Computed values

compound  symmetry  system  theory  remark  result  expt.
AgSbSn  Amm2, #38  -  HISS  -  theoretical VBM–CBM gap 0.0 eV  -
InSbV2O8  P2  -  DFT-LDA  -  hole eff. mass (directional harmonic avg.) 1.218 m_e  -
Ba2SrSc  F-43m  -  AM05+SOC  -  formation energy per atom 0.3 eV per atom  -
Au$_{5}$Cr  P2/m, #10  -  BLYP  not the ground state  magnetization M 0.7 μ_B/atom  -
CsLi$_{2}$RbSe$_{4}$Zr  P2, #3  -  r2SCAN+D3(BJ)  -  hole eff. mass (directional harmonic avg.) 1.007 m_e  -
GeO$_{8}$Si$_{3}$  P1, #1  -  DFT (PBEsol)  -  maximum zone-centre vibrational frequency of the computational cell 1151 cm⁻¹; GeO$_{2}$–SiO$_{2}$ mixing energy (C2 endmembers as reference) 6.731 meV atom⁻¹  -
La$_{6}$N$_{4}$SSe  C2/m, #12  -  r2SCAN meta-GGA  -  lattice constant a 20.89 Å; b-axis length 3.843 Å; lattice parameter c 6.664 Å; volumetric mass density 6.552 g/cc; average nearest-neighbor distance ⟨d$_{NN}$⟩ 2.668 Å; angle between the a and c axes of the conventional cell 108.6 deg  -
Al$_{3}$InP$_{2}$Sb$_{2}$  Cmm2, #35  -  DFT (PBEsol)  -  V/N 26 Å^3/atom  -
Al$_{2}$InN$_{4}$Sc  C2/m, #12  -  TASK  -  theoretical VBM–CBM gap 2.8 eV  -
CSScY  R3m, #160  -  optB88-vdW  doubtful: it includes the strain energy of another functional's geometry  formation energy per atom -1.5 eV per atom  -
SiTa  I4$_{1}$md, #109  -  TM  -  formation energy per atom -0.2 eV per atom  -
MgZn3O4  P-43m  -  DFT (PBEsol)  -  V/N 12 Å^3/atom  -
GaInN$_{3}$Sc  P2/m, #10  -  DFT (PBEsol)  -  V/N 11 Å^3/atom  -
AsCaMgPSr  Cmc2$_{1}$, #36  -  DFT-LDA  -  formation energy per atom -1.1 eV per atom  -
BiCuMg  C2/m, #12  -  DFT (PBEsol)  -  V/N 23 Å^3/atom  -
AlBGa$_{2}$P$_{4}$  Amm2, #38  uniaxially strained by -1.5% along [010]  r2SCAN meta-GGA  -  V/N 18 Å^3/atom  -
AlInO$_{6}$W  P$\bar{3}$1c, #163  (0001) plane strained biaxially by +3%, remaining dimensions unchanged  LC-ωPBE  doubtful: the run may have ended in a false, metastable or unconverged electronic or spin state  theoretical direct band gap 9.925 eV  -
B2 AlRh  -  uniaxially strained by +1% along [110]  r2SCAN meta-GGA  -  D(E) averaged from about 0.2 eV below to about 0.2 eV above E$_{F}$ 0.269 states/eV per atom; average electron speed at the Fermi level 5.763 10⁵ m/s; energy relative to the unstrained structure 1.205 meV atom⁻¹; stress along the uniaxial loading direction (positive for tension) 2.909 GPa  -
AuSiAs  R3m  -1.5% uniaxial strain along [11-20]  r2SCAN meta-GGA  -  ε$_{s}$ 12  -
MgAu2SnTe4  I-4  -  DFT (PBEsol)  -  frequency of the lowest Γ-point optical mode (negative values denote imaginary frequencies) 19.59 cm⁻¹  -
AsBa$_{2}$F$_{2}$SbZn$_{2}$  P4mm, #99  -  HSE06 hybrid DFT  -  V/N 23 Å^3/atom  -
Ga$_{4}$NP$_{2}$Sb  Pmm2, #25  -  PET-OMat-S (machine-learned potential)  -  formation energy per atom -0.1 eV per atom  -
Na$_{8}$S$_{3}$Se  Pm$\bar{3}$m, #221  -  mBJ  doubtful  hole eff. mass (directional harmonic avg.) 1.764 m_e  -
LaMgZn  P$\bar{6}$2m, #189  -  r2SCAN meta-GGA  without LO-TO splitting  highest-frequency Γ mode without LO–TO splitting 254 cm⁻¹  -
Cd$_{2}$Pb$_{2}$S$_{5}$Sn  R3m, #160  -  HSE06 hybrid DFT  -  theoretical VBM–CBM gap 1.1 eV  -
CoGeNiSi$_{3}$  R3m, #160  uniaxial [0001] strain of +1.6%, laterally clamped  DFT-LDA  -  D(E) averaged from about 0.2 eV below to about 0.2 eV above E$_{F}$ 0.192 states/eV per atom  -
CuNiSc  Cmcm, #63  -  LDA (VWN)  -  D(E) averaged from about 0.2 eV below to about 0.2 eV above E$_{F}$ 0.720 states/eV per atom  -
B3 BeS  -  -  HSE06 hybrid DFT  -  lattice constant a 4.853 Å; volumetric mass density 2.387 g/cc; average nearest-neighbor distance ⟨d$_{NN}$⟩ 2.101 Å; min. S–1NN distance 2.101 Å; longest S bond length in the first coordination shell 2.101 Å  a = 4.865 Å (sphalerite, 298 K), density = 2.36 g/cm³ (ZnS type)
Mn$_{2}$TaTi$_{4}$V$_{3}$  Amm2, #38  uniaxially strained by +2% along [100]  PET-OMAD-S (machine-learned potential)  -  frequency of the lowest Γ-point optical mode (negative values denote imaginary frequencies) 23.72 cm⁻¹  -
Ba2SnBiO6  Fm-3m  -  vdW-DF-cx  -  D(E) averaged from about 0.2 eV below to about 0.2 eV above E$_{F}$ 0.116 states/eV per atom  -
BiSbTe$_{3}$  Cm, #8  -  PET-OMAD-S+D3(BJ) (machine-learned potential)  -  V/N 31 Å^3/atom  -
BaRhZn$_{2}$  R$\bar{3}$m, #166  -  DFT (PBEsol)  without LO-TO splitting  highest-frequency Γ mode without LO–TO splitting 203 cm⁻¹  -